First-principles data

Task: estimate the HSE06 hybrid DFT result for hexagonal CdHOBr (#186) (+4.5% biaxial strain in the (0001) plane, other dimensions held).
Answer: computed E_gap 2.87 eV

Q: What does rVV10 give for triclinic As4S3O (#1) (remark: doubtful: the gap is so narrow that the bands may be crossed or inverted)?
A: The computed E_gap is 0.07 eV.

Task: estimate the HSEsol result for cubic calcium gallium oxide Ca3GaO (#221).
Answer: computed E_gap 0.00 eV

Q: What does DFT (PBEsol) give for YZnPO (R-3m) (+4.5% shear strain between [1-100] and [11-20])?
A: The computed E_gap is 0.85 eV.